Calculated properties

With r²SCAN, we obtain for AlScGa2O6 [P1] ((100)-plane biaxial strain: +1.5%, cell clamped out of plane) a directionally averaged hole effective mass (harmonic mean) of 3.549 m_e, an energy difference ΔE with respect to the unstrained lattice of 5.611 meV/atom and an average in-plane normal stress (+ tensile, − compressive) of 5.403 GPa. Calculations on AlGaAsP [Pm] (-1.5% uniaxial deformation along [010]) with PBEsol yield a directionally averaged hole effective mass (harmonic mean) of 0.216 m_e, an energy difference ΔE with respect to the unstrained lattice of 1.917 meV/atom and a uniaxial stress σ (positive in tension) of -1.860 GPa. Calculations on Mo2SSe2Te [P3m1] with LDA yield a directionally averaged hole effective mass (harmonic mean) of 0.973 m_e. With PBEsol, we obtain for In2GaAlN4 [P3m1] a directionally averaged hole effective mass (harmonic mean) of 0.263 m_e.